{"formula": "orthorhombic ordered NiGe₀.₅Si₀.₅", "sg": "Pmn2₁, No. 31", "xc": "PBE", "E_form [eV/atom]": -0.40}
{"formula": "Hf₄SeS₃Te₄", "case": "nanosheet", "xc": "PBE", "E_form [eV/atom]": -1.16}
{"formula": "orthorhombic AlSc₂N₃", "sg": "Immm, No. 71", "xc": "PBEsol", "E_form [eV/atom]": -1.76}
{"formula": "trigonal Ga₂In₂S₂TeSe", "sg": "P31m, No. 157", "xc": "LDA", "remark": "doubtful: it includes the strain energy of another functional's geometry", "E_form [eV/atom]": -0.46}
{"formula": "orthorhombic magnesium silicon nitride", "sg": "Pna2₁, No. 33", "xc": "PET-OMat-S (machine-learned potential)", "E_form [eV/atom]": -1.23}
{"formula": "tetragonal SnSi₅Ge₆", "sg": "P4̄m2, No. 115", "xc": "PBEsol", "remark": "doubtful: it includes the strain energy of another functional's geometry", "E_form [eV/atom]": 0.06}
{"formula": "hexagonal SnCdLi", "sg": "P6₃/mmc, No. 194", "xc": "PET-MAD-S 1.6 (machine-learned potential)", "E_form [eV/atom]": -0.18}
{"formula": "rhombohedral ZnSiCS", "sg": "R3m, No. 160", "xc": "PBE+D3(BJ)", "E_form [eV/atom]": 0.25}